Calculations on *CH$_{3}$CH$_{2}$CH$_{2}$ → *CH$_{3}$CHCH$_{2}$ + *H over Mo(110) with rev-vdW-DF2 yield a TS C···H distance (bond cleavage) of 1.54 Å, an absolute value of the transition-state imaginary frequency, frozen slab of 898 cm^-1, a net atomic Bader charges summed over the adsorbate in the transition state of -0.67 e and a zero-point energy correction to the forward activation energy of -0.14 eV. Calculations on the reaction CCHCH2CCCH2CHC* → CCHCH2CCCHCHC* + H* on Rh(211) with rev-vdW-DF2 yield a TS C···H distance (bond cleavage) of 1.52 Å, an absolute value of the transition-state imaginary frequency, frozen slab of 810 cm^-1, a net atomic Bader charges summed over the adsorbate in the transition state of -1.03 e and a zero-point energy correction to the forward activation energy of -0.13 eV. Calculations on *CH$_{3}$NHCHCH$_{2}$ → *CH$_{3}$NHCCH$_{2}$ + *H over Ru(0001) with rev-vdW-DF2 yield a TS C···H distance (bond cleavage) of 1.52 Å, an absolute value of the transition-state imaginary frequency, frozen slab of 826 cm^-1, a net atomic Bader charges summed over the adsorbate in the transition state of -0.24 e and a zero-point energy correction to the forward activation energy of -0.13 eV.